DFT results

Calculations on the reaction [Pt(H$_2$O)$_4$]²⁺ + CH$_2$N$_5$⁻ ⇌ [Pt(CH$_3$N$_5$)(OH)(H$_2$O)$_2$]⁺ + H$_2$O in aqueous solution (ligand, in any protonation state: 5-aminotetrazolate) with DLPNO-CCSD(T)/CBS//B3LYP-D4 plus ωB97M-V/SMD solvation with no outer waters (remark: the same calculation in ωB97M-V/SMD missed its lab check; the method's mean absolute error on like measurements is 9.5 log units) yield a base-10 logarithm of the binding constant K at 25 °C of 21.8.
With r2SCAN-D4/SMD//B3LYP-D4 with 12 explicit outer waters, we obtain for the reaction [Ga(H$_3$SiO$_4$)(H$_2$O)$_5$]²⁺ + H$_3$SiO$_4$⁻ ⇌ [Ga(H$_3$SiO$_4$)$_2$(H$_2$O)$_4$]⁺ + H$_2$O in aqueous solution (ligand, in any protonation state: silicate) (remark: the same calculation in ωB97M-V/SMD missed its lab check; the method's mean absolute error on like measurements is 1.9 log units) a base-10 logarithm of the binding constant K at 25 °C of 4.2.
Calculations on the formation of [RuF6]³⁻ and H2O from [RuF5(H2O)]²⁻ and F⁻ in aqueous solution with ωB97M-V/C-PCM//B3LYP-D4 with no outer waters (remark: the same calculation in ωB97M-V/SMD missed its lab check) yield a base-10 logarithm of the binding constant K at 25 °C of 4.1.
Calculations on the ligand-exchange equilibrium [Zn(H$_2$O)$_6$]²⁺ + C$_2$H$_7$NO ⇌ [Zn(C$_2$H$_7$NO)(H$_2$O)$_4$]²⁺ + 2 H$_2$O in water (ligand, in any protonation state: ethanolamine) with ωB97M-V/SMD//B3LYP-D4 with 12 explicit outer waters plus a DLPNO-CCSD(T) correction found without them (remark: the same calculation in ωB97M-V/SMD missed its lab check; the method's mean absolute error on like measurements is 2.3 log units) yield a base-10 logarithm of the binding constant K at 25 °C of 6.4.
With PBE0-D3(BJ)/SMD//B3LYP-D4 with 12 explicit outer waters, we obtain for the aqueous equilibrium [Co(H2O)6]²⁺ + P2O7⁴⁻ ⇌ [Co(P2O7)(H2O)4]²⁻ + 2 H2O (ligand, in any protonation state: pyrophosphate) (remark: the same calculation in ωB97M-V/SMD missed its lab check; the method's mean absolute error on like measurements is 2.2 log units) a base-10 logarithm of the binding constant K at 25 °C of 14.9.
Calculations on [Pb(NH$_3$)$_4$(H$_2$O)]²⁺(aq) + NH$_3$(aq) ⇌ [Pb(NH$_3$)$_5$]²⁺(aq) + H$_2$O with ωB97M-V/C-PCM//B3LYP-D4 with no outer waters (remark: the same calculation in ωB97M-V/SMD missed its lab check) yield a base-10 logarithm of the binding constant K at 25 °C of 0.1.
With PBE0-D3(BJ)/SMD//B3LYP-D4 with 12 explicit outer waters, we obtain for [Zn(H$_2$O)$_6$]²⁺(aq) + C$_2$H$_3$N$_3$(aq) ⇌ [Zn(C$_2$H$_3$N$_3$)(H$_2$O)$_5$]²⁺(aq) + H$_2$O (ligand, in any protonation state: 1,2,3-triazole) (remark: the same calculation in ωB97M-V/SMD missed its lab check; the method's mean absolute error on like measurements is 2.2 log units) a base-10 logarithm of the binding constant K at 25 °C of 2.1.
Calculations on the reaction [Ni(H$_2$O)$_6$]²⁺ + CHO$_2$⁻ ⇌ [Ni(CHO$_2$)(H$_2$O)$_5$]⁺ + H$_2$O in aqueous solution (ligand, in any protonation state: formate) with ωB97M-V/C-PCM//B3LYP-D4 with no outer waters (remark: the same calculation in ωB97M-V/SMD missed its lab check) yield a base-10 logarithm of the binding constant K at 25 °C of 11.8.
With r2SCAN-D4/SMD//B3LYP-D4 with 12 explicit outer waters, we obtain for the formation of [SbF$_5$]²⁻ from [SbF$_4$(H$_2$O)]⁻ and F⁻ with loss of H$_2$O in aqueous solution (remark: the same calculation in ωB97M-V/SMD missed its lab check; the method's mean absolute error on like measurements is 1.9 log units) a base-10 logarithm of the binding constant K at 25 °C of -4.0.
Calculations on the aqueous-phase displacement of H$_2$O from the [ScF(H$_2$O)$_5$]²⁺ ion by F⁻ to form [ScF$_2$(H$_2$O)$_4$]⁺ with DLPNO-CCSD(T)/CBS//B3LYP-D4 plus ωB97M-V/SMD solvation with no outer waters (remark: the same calculation in ωB97M-V/SMD missed its lab check; the method's mean absolute error on like measurements is 9.5 log units) yield a base-10 logarithm of the binding constant K at 25 °C of 22.8.
With ωB97M-V/SMD//B3LYP-D4 with no outer waters, we obtain for the aqueous-phase ligand exchange [Ni(H$_2$O)$_6$]²⁺ + C$_4$H$_2$O$_4$²⁻ → [Ni(C$_4$H$_2$O$_4$)(H$_2$O)$_5$] + H$_2$O (ligand, in any protonation state: maleate) (remark: this method missed its lab check; the method's mean absolute error on like measurements is 8.1 log units) a base-10 logarithm of the binding constant K at 25 °C of 12.2 and a Δ$_r$G° at 25 °C of -69.6 kJ/mol.
With LC-ωPBE-D3(BJ)/SMD//B3LYP-D4 with no outer waters, we obtain for [Ru(NH$_3$)$_3$(H$_2$O)$_3$]²⁺(aq) + NH$_3$(aq) ⇌ [Ru(NH$_3$)$_4$(H$_2$O)$_2$]²⁺(aq) + H$_2$O (remark: the same calculation in ωB97M-V/SMD missed its lab check; the method's mean absolute error on like measurements is 8.8 log units) a base-10 logarithm of the binding constant K at 25 °C of 8.3.